{"formula": "hafnium oxide with a largely disordered CuTi metal gate, with 4.5 O/nm² at the interface", "xc": "r2SCAN", "remark": "a learned potential made the glass; this method failed its lab check", "WF_eff [eV]": 3.874}
{"formula": "silicon(110) covered by Hf5Ga3", "xc": "r2SCAN", "interface energy [J m⁻²]": -0.28}
{"formula": "YPt3 on β-Ga2O3(-201)", "xc": "r2SCAN", "interface energy [J m⁻²]": 0.06}
{"formula": "Fm-3m SrF2(110) on P63/mmc Ti(10-11)", "xc": "r2SCAN+rVV10", "remark": "an idealized interface; this method failed its lab check", "inverse interface capacitance (electronic and ionic response) [m²/F]": -1.6, "EOT increase with ions allowed to relax [Å]": -0.5}
{"formula": "Y0.5Bi0.5InO3/La0.5Y0.5ScO3 heterostructure grown on Ba0.5Pb0.5TiO3(001)", "xc": "a dielectric-dependent hybrid + spin-orbit coupling", "remark": "this method failed a lab check: barrier for electrons", "conduction band offset E_c(La0.5Y0.5ScO3) − E_c(Y0.5Bi0.5InO3) [eV]": 1.382}
{"formula": "Sr0.5Pb0.5HfO3/lead metastannate heterostructure grown on Sr0.5Ca0.5Hf0.75Sn0.25O3(001)", "xc": "a dielectric-dependent hybrid + spin-orbit coupling", "valence band offset E_v(Sr0.5Pb0.5HfO3) − E_v(PbSnO3) [eV]": 0.317, "computed band gap E_g of Sr0.5Pb0.5HfO3 [eV]": 4.126, "computed band gap E_g of PbSnO3 [eV]": 3.043}
{"formula": "F substituting for O at the Pt(110)/β-Ga2O3(100) interface", "case": "sheet concentration of 1.89×10¹⁴ atoms/cm²", "xc": "HSE06", "remark": "a lone dopant may differ; an idealized interface; the same calculation in r2SCAN failed its lab check on Si and Ge", "relative energy of a dopant substituting for O in bulk beta-Ga2O3 (main interface site = 0) [eV]": 1.58, "O-site impurity energy in the fifth β-Ga2O3 atomic layer from the interface, referenced to the main interface site [eV]": 0.64, "relative energy of the impurity substituting for O in the first β-Ga2O3 atomic layer, referenced to the main interface site [eV]": 0.00}
{"formula": "6H-SiC(000-1) covered by dinickel boride", "xc": "r2SCAN", "interface energy [J m⁻²]": 1.69}